Simulation summary

amorphous InZnO_x (In/Zn = 1/5), Zn atom (bonded to 4 O at 1.94 to 2.06 Å) (the lower in coupling of 2 such), pristine structure from quench run 2 | r2SCAN meta-GGA (remark: such values missed their lab check; a learned potential made the glass) | ⁶⁷Zn quadrupolar coupling constant C_Q: 14.9 MHz | asymmetry parameter of the nuclear quadrupole interaction: 0.47
tetragonal (P42/nmc) ZrO2 with Ba on 3.12% of the cation sites and compensating vacancies on 1.56% of the O sites, clamped to the polar phase's (001) plane at -3% biaxial strain, in its own lowest orientation, one quasi-random Zr31BaO63 cell | DFT (PBEsol) (remark: the same calculation in r2SCAN+rVV10 missed its lab check) | total energy relative to the ferroelectric orthorhombic (Pca2_1) film: 3.2 meV per formula unit